Simulation summary

Within r2SCAN on HSE06 geometries, Zn on Ti's site in rutile TiO2 (space group P42/mnm) (charge -1, spin 1/2, about Cs symmetry, nucleus: O with 3 Ti at 1.93 to 2.00 Å, 2.72 Å from the atom with the most spin, mean of 2 alike) (remark: this charge is never the stable one) is found to have an eQV_zz/h at the ¹⁷O nucleus of 1.51 MHz and a net unpaired spin inside the atomic Voronoi polyhedron of 0.040 electrons. An ordered monolayer of the carboxylic acid C12H24O2 (R-COOH → RCOO* + ½ H2, R = undecyl) on bare NiAl(110) was studied in r2SCAN+rVV10 on rev-vdW-DF2 geometries (remark: not checked against measurements; a small difference, which magnifies errors), where its reaction energy per additional molecule as coverage goes from 3.46 to 4.33 nm⁻² (negative if favourable) equals -2.6 eV. A C atom (bonded to H and 2 C, and to Ga of the surface) of intact adsorbed Pt(MeCp)Me3 on GaN(10-10) (clean surface) (coverage 1.01 per nm²) was studied in PBEsol ΔSCF on r2SCAN+rVV10 geometries (remark: its lab check passed, but had no case like this; partly dissociated, with a bond stretched by over 18%; at best metastable, as a reacted form is lower), where its BE(C 1s) relative to E_vac of the surface prior to adsorption (single-line experimental calibration) equals 289.14 eV. the surface reaction SiH3Cl_ad → SiH3_ad + Cl_ad on Si-terminated MoSi2(112) (tetragonal phase) in the presence of 5.6 coadsorbed I per nm² (1.24 nm² cell) was studied in harmonic transition-state theory on r2SCAN+rVV10//rev-vdW-DF2 (remark: the same calculation in rev-vdW-DF2 missed its lab check on clean surfaces' barriers; the surface itself rearranges; the barrier may be too high, as the path starts above the reactants' lowest state; the layer rearranges into a higher form than its reference, and a lower one may exist; the search may have missed a lower arrangement of the layer), where its base-10 logarithm of the forward reaction rate constant in s⁻¹ at 200 °C equals -5.5, its base-10 logarithm of the forward reaction rate constant in s⁻¹ at 300 °C equals -2.6, its base-10 logarithm of the forward reaction rate constant in s⁻¹ at 400 °C equals -0.6 and its log10 k_b (s⁻¹ per site, unit coverages) at 300 °C equals 0.2. Within r2SCAN with HSE06 band edges, a Cr-for-Al substitution in monoclinic Al7BN8 (space group Cm, no. 8) (an ordered alloy, on the 4b site with 4 N neighbours at a mean 1.90 Å, with the pure elements as reservoirs) (remark: not checked against measurements) is found to have a defect formation energy at mid-gap of 2.66 eV and a thermodynamically stable charge state at E_F = E_VBM + E_g/2 of 1 e. The S–S complex (S_{N}–S_{N}) in AlN (charge 0, atom: Al with 2 N at 1.86 to 1.87 Å, 2 S at 2.22 to 2.42 Å and 2 Al at 2.45 to 2.63 Å, 2.2 Å from the defect) was studied in PBEsol ΔSCF on r2SCAN geometries (remark: such values missed their lab check, which had only other elements), where its Al 2p binding energy shift with respect to the pristine bulk equals -1.21 eV. 2-atom Zn cluster supported on α-cristobalite SiO2(101) with a single-silanol density of 4.9 nm⁻² (lowest form found, unreacted with the surface) was studied in r2SCAN+rVV10 (remark: this method missed its lab check), where its average adatom–adatom binding energy per atom of the cluster, isolated-adatom reference (positive = attractive) equals 0.07 eV, its E_detach (one atom to an isolated adatom) equals 0.14 eV, its energy per metal atom referenced to the bulk phase of the metal equals 1.46 eV and its cluster binding energy per atom with respect to atoms in vacuum (> 0 if bound) equals 0.23 eV. AlAs:S (F-43m, N_S = 3.4×10²⁰ cm⁻³, 1.56% of As sites) (periodic array of neutral dopants, at the undoped r2SCAN lattice, no spin-orbit coupling) was studied in r2SCAN (remark: the same calculation in HSE06 missed its lab check), where its calculated E_g(charged) − E_g(neutral) for the undoped host with as many extra electrons in jellium equals -0.005 eV, its electron effective mass from the plasma frequency (undoped host in jellium, same n) equals 0.376 m₀ and its bare free-carrier plasmon energy of the impurity-free host with the same number of added electrons in jellium equals 1.12 eV. An O atom (neighbours Zn at 1.97 Å (which has 5 O), Zn at 2.02 Å (4 O), Zn at 2.05 Å (4 O), Zn at 2.15 Å (5 O)) in amorphous In-Zn mixed oxide with a molar In-to-Zn ratio of 1:5 (defect-free, quenched sample 3, 1 eV broadening, energy scale calibrated to ZnO's measured peak) was studied in r2SCAN with a full core hole (remark: not checked against measurements; a learned potential made the glass), where its O K-edge XAS peak cross-section (1st of 3 peaks) equals 1.04 Mb, its O K-edge absorption cross section at the 2nd of 3 peaks equals 0.61 Mb and its peak absorption cross section σ_peak at the oxygen K edge (3rd peak out of 3) equals 0.56 Mb. Within r2SCAN+rVV10, the reaction AlI2* + F* + HI(g) → AlI3* + HF(g) at a top Al atom (originally bonded to 6 F) on six-coordinate site of α-AlF3(01-12) (1.92 nm² cell) (remark: not checked against measurements; a state may be metastable) is found to have a reaction energy for uptake of the ligand of 2.25 eV. Within r2SCAN+rVV10//rev-vdW-DF2, Ru(cymene)(tmm) adsorbed on Ru(0001) precovered with 7.5 NH per nm² (1.59 nm² cell, cymene: p-cymene, tmm: trimethylenemethane) (remark: the same calculation in rev-vdW-DF2 missed its lab check on clean surfaces; the layer has a lower arrangement that the search missed) is found to have a surface binding energy of the adsorbate, E_b (negative if bound) of -1.19 eV. Within ωB97M-V//r2SCAN+rVV10, the reaction La(CF3COO)* + Cl* + CF3COOH(g) → La(CF3COO)2* + HCl(g) at a top La atom (originally bonded to 8 Cl) on (10-10)-oriented LaCl3 surface (1.96 nm² cell) (remark: not checked against measurements) is found to have a reaction energy for uptake of the ligand of -0.25 eV. An Ag-for-Ge substitution in α-quartz GeO2 (space group P3121, no. 152) was studied in r2SCAN with HSE06 band edges (remark: not converged with the cell's size; less sure for a partly filled d or f shell; the host's gap may be too narrow), where its (3+/2+) level relative to the valence band maximum equals 1.66 eV, its (3+/2+) level's depth below the conduction band minimum equals 3.83 eV, its (2+/0) level relative to the valence band maximum equals 1.86 eV and its (2+/0) level's depth below the conduction band minimum equals 3.63 eV. The Hf–Al complex (Hf_{Si}–Al_{Si}) in beta-N4Si3 (charge 0, spin 1/2, about Cs symmetry, nucleus: Al with 4 N at 1.79 to 1.86 Å, part of the defect, 1.86 Å from the atom with the most spin) was studied in r2SCAN on HSE06 geometries (remark: the isotropic part lacks core polarization), where its a_iso(²⁷Al) equals -19.9 MHz and its ²⁷Al anisotropic hyperfine constant b (A∥ = a + 2b) equals 0.44 MHz. The Ta–Sr complex (Ta_{Hf}–Sr_{Hf}) in HfO4Zr (space group Pc, no. 7) (polar orthorhombic phase, Hf and Zr in alternate (001) planes, charge 0, spin 1/2, about C1 symmetry, nucleus: Zr with 7 O at 2.03 to 2.29 Å, 4.01 Å from the atom with the most spin) was studied in PBEsol on HSE06 geometries (remark: this charge is never the stable one; the isotropic part lacks core polarization), where its ⁹¹Zr dipolar hyperfine term T (A∥ = a_iso + 2T) equals -5.86 MHz. Within r2SCAN+rVV10, a single Al adatom on Rh(111) under 3% of biaxial tension (remark: this method missed its lab check on metal adatoms; the slab's magnetism may be an artefact) is found to have an adsorption energy referenced to the isolated gas-phase atom (negative if bound) of -4.921 eV. An O atom (bonded to 2 Si at 1.62 Å with an angle of 124°; 3.3 Å from the defect's centre; 5.0 Å into the amorphous SiO2 from the other interface) at an O vacancy (charge 0; 5.2 Å into the amorphous SiO2 from the interface) in a stack of SiO2 on Si(001) (model 2) was studied in r2SCAN ΔSCF on HSE06 geometries (remark: atoms' shifts narrowly missed their lab check; one small model of the interface), where its defect-induced shift in the O 1s binding energy of the same atom equals 0.06 eV. Within r2SCAN, an O atom (bonded to 2 In and 2 Ga; 3.86 Å from the defect) at an O vacancy (charge +2; the missing O was bonded to 1 In and 2 Ga; nearest metals Ga at 1.7 Å, Ga at 2.0 Å, In at 2.5 Å, Ga at 3.0 Å and Ga at 3.0 Å) in amorphous In-Ga mixed oxide with a molar In-to-Ga ratio of 1:2 (remark: not checked against measurements; a learned potential made the glass; without the cell's charged background, about 0.2 eV higher per unit of positive charge; with the core hole its sign may differ) is found to have an O 1s XPS binding energy shift (initial-state approximation) referenced to the mean of all O sites in the defect-free film of 0.10 eV and an O 1s binding energy shift without final-state effects, relative to the same atom in the absence of the defect of 0.41 eV. The etch step (*Br)3(*O)2(*OH)2La → the surface without it + LaBr3(g) (LaBr3 leaving; once the site has reacted with 3 HBr) on bare h-La2O3(0001) slab (1.20 nm² cell) was studied in HSE06-D3(BJ)//r2SCAN+rVV10 (remark: not checked against measurements; other bonds change too), where its E_rxn to the isolated products equals 5.65 eV. A top Cu atom (originally bonded to 3 Cl) carrying 2 SMe2 on (110)-oriented CuCl surface (1.60 nm² cell) was studied in r2SCAN+rVV10 (remark: the whole slab distorted, so it may not be the real surface), where its Bader net atomic charge (NAC) of Cu equals 0.58 e, its Q_Bader(ligands, total) equals 0.28 e, its distance the Cu atom is displaced outwards equals 1.80 Å, its minimum Cu-surface bond length equals 2.38 Å and its remaining back-bond count of the Cu atom to the surface equals 2. the reactant complex of the gas-phase ligand exchange PtH2(CH3)Cp + BH3 → PtH3Cp + BH2CH3 (singlet) was studied in ωB97M-V//ωB97X-D3(BJ) (remark: not checked against measurements), where its enthalpy relative to the separated reactants at 298 K equals -34.9 kJ/mol. Within PBEsol, wurtzite AlN with Ga on 16.7% of the cation sites and Y on 16.7% of the cation sites (stress-free, one quasi-random Al32Ga8Y8N48 cell, uniform polarization reversal through the layered hexagonal structure) is found to have a spontaneous polarization P_s (half the switched charge along c) of 119.7 μC/cm². Within HSE06, N_O point defect close to the interface of amorphous SiO2 on amorphous InGaZnO4 (0.8 Å into the amorphous InGaZnO4 from interface 1, at a site bonded to 1 Ga + 1 In + 1 Si) (remark: one site in one model; includes a wider rearrangement of the stack; not converged with the cell's size; an unsure charge correction; this method missed its lab check) is found to have a spacing of the (q/q−1) and (q+1/q) charge transition levels, U_eff = ε(q/q−1) − ε(q+1/q), at q = +4 of -1.01 eV and a spacing of the (q/q−1) and (q+1/q) charge transition levels, U_eff = ε(q/q−1) − ε(q+1/q), at q = +3 of 0.52 eV. A Cl atom (bonded to Si; one of 6 alike) of intact adsorbed Si2Cl6 on Si(100)-(2×1), with one NH2 and one H on each dimer, and every NH2 on the same side of the row (coverage 0.85 per nm²) was studied in r2SCAN ΔSCF on r2SCAN+rVV10 geometries (remark: its lab check passed, but had no case like this), where its BE(Cl 2p3/2) relative to E_vac of the surface prior to adsorption (single-line experimental calibration) equals 203.50 eV.